DFT results

[LAK on r²SCAN geometries] amorphous multicomponent oxide with In, Ga and Zn cations in a mole ratio of 2:1:3, Ga atom (bonded to 4 O at 1.83 to 1.89 Å), defect-free, quenched sample 6 (remark: such values missed their lab check; a learned potential made the glass): ⁷¹Ga NMR quadrupolar coupling parameter C_Q = 15.8 MHz
[LAK on r²SCAN geometries] non-crystalline In-Ga oxide of metal composition In:Ga = 1:5, Ga atom (bonded to 4 O; 2.88 Å from the defect) at interstitial H (charge +1; as a hydroxyl; nearest metals Ga at 2.4 Å, Ga at 2.6 Å, Ga at 2.9 Å, Ga at 2.9 Å and In at 3.1 Å) (remark: such values missed their lab check; a learned potential made the glass; includes a lasting rearrangement of the glass): ⁷¹Ga NMR quadrupolar coupling parameter C_Q = 22.0 MHz
[LAK on r²SCAN geometries] amorphous multicomponent oxide with In, Ga and Zn cations in a mole ratio of 1:4:1, Ga atom (bonded to 5 O; 2.63 Å from the defect) at an O vacancy (charge +2; the missing O was bonded to 2 Ga and 1 Zn; nearest metals Ga at 1.9 Å, Zn at 2.1 Å, Ga at 2.6 Å, Ga at 3.4 Å and Ga at 3.4 Å) (remark: such values missed their lab check; a learned potential made the glass; includes a lasting rearrangement of the glass): ⁷¹Ga NMR quadrupolar coupling parameter C_Q = 16.1 MHz
[LAK on r²SCAN geometries] amorphous In-Ga oxide (In:Ga = 2:1), Ga atom (bonded to 5 O; 2.82 Å from the defect) at interstitial H (charge -1; as a hydroxyl; nearest metals Ga at 2.5 Å, In at 2.6 Å, In at 2.7 Å, Ga at 2.8 Å and In at 3.5 Å) (remark: such values missed their lab check; a learned potential made the glass; it may ionize in a larger cell; metals trap two of the electrons, and in HSE06 such forms are almost never as stable as charge +1; the sign means little, as η is near 1): ⁷¹Ga NMR quadrupolar coupling parameter C_Q = 14.2 MHz
[LAK on r²SCAN geometries] amorphous multicomponent oxide with In, Ga and Zn cations in a mole ratio of 1:3:2, Ga atom (bonded to 4 O; 3.21 Å from the defect) at an O vacancy with one H 2.2 Å away (charge -1; as H on metal; the missing O was bonded to 3 Ga; the metals nearest to the vacant site are Ga at 1.6 Å, Ga at 1.6 Å, Ga at 2.5 Å, Ga at 3.2 Å and Ga at 3.3 Å) (remark: such values missed their lab check; a learned potential made the glass; metals trap two of the electrons, and in HSE06 such forms are almost never as stable as charge +1): ⁷¹Ga NMR quadrupolar coupling parameter C_Q = -21.4 MHz
[r²SCAN] amorphous multicomponent oxide with In, Ga and Zn cations in a mole ratio of 3:2:1, Ga atom (bonded to 6 O; 3.65 Å from the defect) at an O vacancy holding one H (charge +1; as H on metal; the missing O was bonded to 1 In, 2 Ga and 1 Zn; nearest metals Ga at 1.9 Å, In at 2.4 Å, Zn at 2.5 Å, Ga at 2.6 Å and Ga at 3.5 Å) (remark: such values missed their lab check; a learned potential made the glass): ⁷¹Ga NMR quadrupolar coupling parameter C_Q = 15.1 MHz, quadrupolar asymmetry parameter ηQ = 0.73
[HSE06 on r²SCAN geometries] am-Ga2O3, Ga atom (bonded to 5 O; 2.43 Å from the defect) at an O vacancy holding one H (charge +1; as H on metal; the missing O was bonded to 3 Ga; nearest metals Ga at 1.8 Å, Ga at 2.1 Å, Ga at 2.4 Å, Ga at 3.2 Å and Ga at 3.5 Å) (remark: such values missed their lab check; a learned potential made the glass): ⁷¹Ga NMR quadrupolar coupling parameter C_Q = 18.8 MHz
[r²SCAN with semicore states] non-crystalline Ga-Zn oxide of metal composition Ga:Zn = 2:1, Ga atom (bonded to 4 O at 1.82 to 1.89 Å), defect-free, quenched sample 8 (remark: such values missed their lab check; a learned potential made the glass): ⁷¹Ga NMR quadrupolar coupling parameter C_Q = 19.6 MHz
[r²SCAN with semicore states] non-crystalline Ga-Zn oxide of metal composition Ga:Zn = 1:1, Ga atom (bonded to 4 O at 1.82 to 1.87 Å), defect-free, quenched sample 4 (remark: such values missed their lab check; a learned potential made the glass): ⁷¹Ga NMR quadrupolar coupling parameter C_Q = -14.6 MHz
[HSE06 on r²SCAN geometries] non-crystalline In-Ga oxide of metal composition In:Ga = 1:2, Ga atom (bonded to 4 O; 2.44 Å from the defect) at interstitial H (charge -1; as a hydroxyl; nearest metals Ga at 2.4 Å, In at 2.7 Å, Ga at 2.8 Å, Ga at 3.1 Å and Ga at 3.2 Å) (remark: such values missed their lab check; a learned potential made the glass; metals trap two of the electrons, and in HSE06 such forms are almost never as stable as charge +1; includes a lasting rearrangement of the glass): ⁷¹Ga NMR quadrupolar coupling parameter C_Q = 12.4 MHz
[r²SCAN] amorphous multicomponent oxide with In, Ga and Zn cations in a mole ratio of 1:2:1, Ga atom (bonded to 5 O; 3.38 Å from the defect) at interstitial H (charge -1; as H on metal; nearest metals Zn at 1.7 Å, Ga at 1.9 Å, Zn at 2.4 Å, Ga at 2.5 Å and In at 3.4 Å) (remark: such values missed their lab check; a learned potential made the glass; usually not the lowest form at this charge): ⁷¹Ga NMR quadrupolar coupling parameter C_Q = 17.2 MHz, quadrupolar asymmetry parameter ηQ = 0.63
[r²SCAN with semicore states] non-crystalline Ga-Zn oxide of metal composition Ga:Zn = 5:1, Ga atom (bonded to 4 O at 1.85 to 1.86 Å), defect-free, quenched sample 7 (remark: such values missed their lab check; a learned potential made the glass): ⁷¹Ga NMR quadrupolar coupling parameter C_Q = -10.3 MHz
[LAK on r²SCAN geometries] amorphous In-Ga-Zn oxide (In:Ga:Zn = 2:3:1), Ga atom (bonded to 5 O; to 4 O without the defect; 3.49 Å from the defect) at interstitial H (charge +1; as a hydroxyl; nearest metals Zn at 2.3 Å, Zn at 2.4 Å, Ga at 2.4 Å, Ga at 2.5 Å and In at 3.0 Å) (remark: such values missed their lab check; a learned potential made the glass): ⁷¹Ga NMR quadrupolar coupling parameter C_Q = 15.0 MHz